Simulation summary

gas-phase dissociative electron attachment e⁻ + GaCl2(OSiMe3) → GaCl2 + OSiMe3⁻ by B2GP-PLYP-D3(BJ)//ωB97X-D3(BJ) (remark: not checked against measurements) => reaction threshold energy from thermochemistry at 0 K 1.62 eV
the gas-phase dissociative electron attachment e⁻ + SeH(OiPr) → Se(OiPr)⁻ + H by ωB97M-V//ωB97X-D3(BJ) (remark: not checked against measurements) => reaction threshold energy from thermochemistry at 0 K 1.09 eV
dissociative attachment process e + BCl(NH3) → Cl⁻ + B(NH3) in the gas phase by CCSD(T)//ωB97X-D3(BJ) (remark: not checked against measurements) => reaction threshold energy from thermochemistry at 0 K 1.36 eV
appearance of Pb⁺ from gas-phase PbS under electron impact (co-products: S + 2 e⁻) by PBE0-D3(BJ)//ωB97X-D3(BJ) (remark: not checked against measurements) => reaction threshold energy from thermochemistry at 0 K 10.83 eV
the gas-phase dissociative electron attachment e⁻ + Hacnac → CH3C(O)CHC(CH3)NH⁻ + CH3, parent molecule: 4-methylamino-3-penten-2-one by CCSD(T)//ωB97X-D3(BJ) (remark: not checked against measurements) => reaction threshold energy from thermochemistry at 0 K 0.91 eV
gas-phase dissociative ionization e⁻ + AlCl(NHtBu) → AlCl + NHtBu⁺ (rearranged) + 2 e⁻ by B2GP-PLYP-D3(BJ)//ωB97X-D3(BJ) (remark: not checked against measurements) => reaction threshold energy from thermochemistry at 0 K 7.20 eV
ion-pair production in the gas phase (e + Mn(O2CH)2 → Mn(O2CH)⁺ + O2CH⁻ + e) by PBE0-D3(BJ)//ωB97X-D3(BJ) (remark: not checked against measurements) => reaction threshold energy from thermochemistry at 0 K 8.71 eV
gas-phase dissociative ionization e⁻ + SnMeBr3 → SnBr3⁺ + CH3 + 2 e⁻ by PBE0-D3(BJ)//ωB97X-D3(BJ) (remark: not checked against measurements) => reaction threshold energy from thermochemistry at 0 K 10.93 eV
gas-phase dissociative electron attachment e⁻ + MoCp(allyl) → MoCp⁻ + allyl by B2GP-PLYP-D3(BJ)//ωB97X-D3(BJ) (remark: not checked against measurements; a ground state's spin is unsure) => reaction threshold energy from thermochemistry at 0 K 2.97 eV
gas-phase ion-pair formation e⁻ + ZrCl3(OSiMe3) → ZrCl2(OSiMe3)⁺ (rearranged) + Cl⁻ + e⁻ by ωB97M-V//ωB97X-D3(BJ) (remark: not checked against measurements) => reaction threshold energy from thermochemistry at 0 K 8.10 eV
gas-phase dissociative ionization e⁻ + GeEt → Ge⁺ + C2H5 + 2 e⁻ by r2SCAN-D4//ωB97X-D3(BJ) (remark: not checked against measurements) => reaction threshold energy from thermochemistry at 0 K 10.25 eV
the gas-phase dissociative ionization e⁻ + CuI → Cu⁺ + I + 2 e⁻ by ωB97M-V//ωB97X-D3(BJ) (remark: not checked against measurements; includes a large, rough spin-orbit shift) => reaction threshold energy from thermochemistry at 0 K 10.48 eV
gas-phase dissociative electron attachment e⁻ + EtPO3H2 → CH3CH2P(O)OH + OH⁻, parent molecule: ethylphosphonic acid by PBE0-D3(BJ)//ωB97X-D3(BJ) (remark: not checked against measurements) => reaction threshold energy from thermochemistry at 0 K 3.35 eV
gas-phase dissociative ionization e⁻ + ScCl2(NEtMe) → ScCl(NEtMe)⁺ + Cl + 2 e⁻ by PBE0-D3(BJ)//ωB97X-D3(BJ) (remark: not checked against measurements) => reaction threshold energy from thermochemistry at 0 K 11.00 eV
gas-phase dissociative ionization e⁻ + i-C4H10 → iBu⁺ (rearranged) + H + 2 e⁻, parent molecule: isobutane by r2SCAN-D4//ωB97X-D3(BJ) => reaction threshold energy from thermochemistry at 0 K 10.56 eV
gas-phase electron-impact dissociative ionization Fe(CO)(NO) + e⁻ → CO⁺ + Fe(NO) + 2e⁻ by r2SCAN-D4//ωB97X-D3(BJ) (remark: not checked against measurements; a ground state's spin is unsure) => reaction threshold energy from thermochemistry at 0 K 15.86 eV